{"compound": "c-silicon", "system": "Si self-interstitial neighboring In on a lattice site", "method": "r²SCAN", "ε(+/0) − Ev [eV]": 0.80}
{"compound": "TbBi₂O₄Br", "space_group": "P4/mmm", "system": "O-on-Br antisite", "method": "r2SCAN with HSE06 band edges", "remark": "further charges may be stable; 4f levels left out", "ε(+/−) − Ev [eV]": 0.83, "Ec − ε(+/−) [eV]": 1.45}
{"compound": "CuInSiS4", "space_group": "I-4", "system": "In on Si's site", "method": "r2SCAN with HSE06 band edges", "remark": "further charges may be stable", "ε(0/−) − Ev [eV]": 0.63, "Ec − ε(0/−) [eV]": 2.09}
{"compound": "cubic perovskite strontium metasilicate", "system": "substitutional C impurity at the O site", "method": "HSE06", "remark": "further charges may be stable", "ε(4+/0) − Ev [eV]": 2.13, "Ec − ε(4+/0) [eV]": 2.58, "ε(0/−) − Ev [eV]": 3.44, "Ec − ε(0/−) [eV]": 1.28, "ε(−/2−) − Ev [eV]": 4.24, "Ec − ε(−/2−) [eV]": 0.47}
{"compound": "lithium hexatitanate", "space_group": "C2/m", "system": "missing Ti atom, on the 4i (0.23, 0, 0.77) site", "method": "HSE06", "remark": "further charges may be stable", "ε(4+/3+) − Ev [eV]": 0.87, "Ec − ε(4+/3+) [eV]": 3.76, "ε(3+/2+) − Ev [eV]": 1.27, "Ec − ε(3+/2+) [eV]": 3.36, "ε(2+/−) − Ev [eV]": 1.49, "Ec − ε(2+/−) [eV]": 3.14}
{"compound": "apatite-type SVAP", "system": "F-on-O antisite, on the 12i (0.09, 0.34, 0.57) site", "method": "HSE06", "ε(+/0) − Ev [eV]": 3.40, "Ec − ε(+/0) [eV]": 2.26}
{"compound": "rhombohedral lanthanum oxyfluoride", "space_group": "R3̄m", "system": "substitutional S impurity at the F site", "method": "r2SCAN with HSE06 band edges", "remark": "further charges may be stable", "ε(3+/+) − Ev [eV]": 1.32, "Ec − ε(3+/+) [eV]": 4.53, "ε(+/−) − Ev [eV]": 2.11, "Ec − ε(+/−) [eV]": 3.74}
{"compound": "ordered Ga₀.₂₅Al₁.₇₅O₃", "space_group": "R3̄", "system": "substitutional N impurity at the O site, site (0.0, 0.16, 0.25), multiplicity 18, Wyckoff letter f", "method": "HSE06", "ε(0/−) − Ev [eV]": 2.82, "Ec − ε(0/−) [eV]": 4.63}
{"compound": "MgGe2O5", "space_group": "P-1", "system": "O vacancy, site 2i at 0.12 0.95 0.25", "method": "DD-RSH-CAM", "remark": "further charges may be stable", "ε(2+/0) − Ev [eV]": 4.47, "Ec − ε(2+/0) [eV]": 1.94, "ε(0/2−) − Ev [eV]": 5.91, "Ec − ε(0/2−) [eV]": 0.50}
{"compound": "strontium peroxide", "space_group": "C2/c", "system": "missing Sr atom", "method": "r2SCAN with HSE06 band edges", "remark": "further charges may be stable", "ε(0/−) − Ev [eV]": 1.23, "Ec − ε(0/−) [eV]": 3.95, "ε(−/2−) − Ev [eV]": 1.54, "Ec − ε(−/2−) [eV]": 3.63}
{"compound": "Sb4O4(SO4)(OH)2", "space_group": "Pca21", "system": "O vacancy, site 4a at 0.12 0.49 0.59", "method": "DD-RSH-CAM", "remark": "further charges may be stable", "ε(2+/0) − Ev [eV]": 3.00, "Ec − ε(2+/0) [eV]": 2.87, "ε(0/2−) − Ev [eV]": 3.72, "Ec − ε(0/2−) [eV]": 2.15}
{"compound": "double perovskite calcium magnesium tungstate", "system": "Ca-on-Mg antisite", "method": "r2SCAN with HSE06 band edges", "remark": "further charges may be stable", "ε(+/0) − Ev [eV]": 1.08, "Ec − ε(+/0) [eV]": 3.77}
{"compound": "K4BeP2", "space_group": "R-3m", "system": "interstitial Be", "method": "DD-RSH-CAM", "remark": "further charges may be stable", "ε(2+/+) − Ev [eV]": 1.79, "Ec − ε(2+/+) [eV]": 0.88, "ε(+/0) − Ev [eV]": 2.02, "Ec − ε(+/0) [eV]": 0.65}
{"compound": "RbBaScSi₃O₉", "space_group": "P2₁/c", "system": "substitutional Al impurity at the Si site, on the 4e position, fractional coordinates 0.25, 0.75, 0.82", "method": "HSE06", "remark": "further charges may be stable", "ε(0/−) − Ev [eV]": 1.21, "Ec − ε(0/−) [eV]": 5.30}
{"compound": "GaAlTe3", "space_group": "Cc", "system": "F on Te's site, site 4a at 0.4 0.08 0.65", "method": "r2SCAN+rVV10 with HSE06 band edges", "remark": "further charges may be stable", "ε(+/−) − Ev [eV]": 0.63, "Ec − ε(+/−) [eV]": 0.77}
{"compound": "Rb₅LiO₂Te", "space_group": "P4/mmm", "system": "substitutional F impurity at the Te site", "method": "HSE06", "ε(+/0) − Ev [eV]": 1.65, "Ec − ε(+/0) [eV]": 0.31}
{"compound": "BaMg₂Bi₂", "space_group": "P3̄m1", "system": "Bi self-interstitial", "method": "HSE06", "remark": "further charges may be stable", "ε(0/−) − Ev [eV]": 0.92, "Ec − ε(0/−) [eV]": 0.20}
{"compound": "LiTaO3", "space_group": "Pnma", "system": "interstitial O", "method": "r2SCAN with HSE06 band edges", "remark": "further charges may be stable", "ε(0/2−) − Ev [eV]": 2.25, "Ec − ε(0/2−) [eV]": 2.00}
{"compound": "strontium thioaluminate", "space_group": "Fddd", "system": "Sr self-interstitial", "method": "r2SCAN with HSE06 band edges", "remark": "further charges may be stable", "ε(2+/+) − Ev [eV]": 3.58, "Ec − ε(2+/+) [eV]": 1.23}
{"compound": "m-hafnia", "system": "Mo interstitial defect", "method": "HSE06", "remark": "further charges may be stable", "ε(3+/2+) − Ev [eV]": 2.79, "Ec − ε(3+/2+) [eV]": 2.92, "ε(2+/+) − Ev [eV]": 3.38, "Ec − ε(2+/+) [eV]": 2.34, "ε(+/0) − Ev [eV]": 4.37, "Ec − ε(+/0) [eV]": 1.35}
{"compound": "Cd₃O₂S", "space_group": "Cc", "system": "substitutional Li impurity at the Cd site, position 4a, x/a = 0.06, y/b = 0.4, z/c = 0.04", "method": "r2SCAN with HSE06 band edges", "ε(0/−) − Ev [eV]": 0.19, "Ec − ε(0/−) [eV]": 0.95}
{"compound": "Ag₂CdSnSe₃S", "space_group": "Cm", "system": "missing Se atom, position 2a, x/a = 0.63, y/b = 0, z/c = 0.23", "method": "r2SCAN+rVV10 with HSE06 band edges", "remark": "further charges may be stable", "ε(2+/0) − Ev [eV]": 0.11, "Ec − ε(2+/0) [eV]": 0.71}
{"compound": "Hf3TiO8", "space_group": "I-42m", "system": "Nb on Hf's site, site 4d at 0 0.5 0.25", "method": "DD-RSH-CAM", "ε(+/0) − Ev [eV]": 4.17, "Ec − ε(+/0) [eV]": 2.11, "ε(0/−) − Ev [eV]": 4.72, "Ec − ε(0/−) [eV]": 1.56}
{"compound": "AgMg2AlTe4", "space_group": "I-42m", "system": "Li on Mg's site", "method": "r2SCAN+rVV10 with HSE06 band edges", "remark": "further charges may be stable", "ε(0/−) − Ev [eV]": 0.48, "Ec − ε(0/−) [eV]": 2.20}
{"compound": "YAG (Y3Al5O12)", "space_group": "Ia-3d", "system": "interstitial Al", "method": "r2SCAN with HSE06 band edges", "remark": "further charges may be stable", "ε(3+/2+) − Ev [eV]": 5.07, "Ec − ε(3+/2+) [eV]": 1.18, "ε(2+/+) − Ev [eV]": 5.38, "Ec − ε(2+/+) [eV]": 0.88}
{"compound": "alpha-silicon nitride", "space_group": "P31c", "system": "Ta interstitial defect", "method": "DD-RSH-CAM", "remark": "further charges may be stable", "ε(4+/3+) − Ev [eV]": 0.31, "Ec − ε(4+/3+) [eV]": 6.99, "ε(3+/2+) − Ev [eV]": 2.71, "Ec − ε(3+/2+) [eV]": 4.58, "ε(2+/+) − Ev [eV]": 3.44, "Ec − ε(2+/+) [eV]": 3.86}
{"compound": "rock-salt strontium telluride", "space_group": "Fm3̄m", "system": "substitutional N impurity at the Te site", "method": "HSE06", "ε(2+/+) − Ev [eV]": 0.48, "Ec − ε(2+/+) [eV]": 1.97, "ε(+/0) − Ev [eV]": 0.78, "Ec − ε(+/0) [eV]": 1.66, "ε(0/−) − Ev [eV]": 0.91, "Ec − ε(0/−) [eV]": 1.54}
{"compound": "CaB₂C₂", "space_group": "I4/mcm", "system": "Ca self-interstitial", "method": "HSE06", "remark": "further charges may be stable", "ε(2+/+) − Ev [eV]": 0.90, "Ec − ε(2+/+) [eV]": 0.10, "ε(+/0) − Ev [eV]": 0.97, "Ec − ε(+/0) [eV]": 0.03}
{"compound": "monoclinic zirconium dioxide", "space_group": "P2₁/c", "system": "substitutional La impurity at the Zr site neighboring a substitutional F impurity at the O site", "method": "HSE06", "remark": "the host may rearrange around F_O–La_Zr(+2)", "ε(2+/+) − Ev [eV]": 0.29, "Ec − ε(2+/+) [eV]": 4.91}
{"compound": "K2Zr(BO3)2", "space_group": "R-3m", "system": "Zr on K's site", "method": "r2SCAN with HSE06 band edges", "ε(0/−) − Ev [eV]": 4.90, "Ec − ε(0/−) [eV]": 0.40}
{"compound": "scheelite-type calcium molybdate", "space_group": "I4₁/a", "system": "O self-interstitial", "method": "HSE06", "ε(2+/+) − Ev [eV]": 0.66, "Ec − ε(2+/+) [eV]": 4.41, "ε(+/0) − Ev [eV]": 1.19, "Ec − ε(+/0) [eV]": 3.87, "ε(0/2−) − Ev [eV]": 3.26, "Ec − ε(0/2−) [eV]": 1.80}
{"compound": "BaMg₂P₂", "space_group": "P3̄m1", "system": "substitutional K impurity at the Ba site", "method": "DD-RSH-CAM", "ε(0/−) − Ev [eV]": 0.05, "Ec − ε(0/−) [eV]": 1.94}